Computed values

Crystal  System  Functional  Remark  +1/0 trap level above the silicon valence band edge [eV]
interstitial H near the interface of SiO2 on Si(001) (model 2)  5.3 Å into the amorphous SiO2 from interface 1, bonded to 1 O at charge +1, bonded to 1 Si at charge -1  HISS  one site in one model; one charge is only metastable; the same calculation in HSE06 missed its lab check  1.55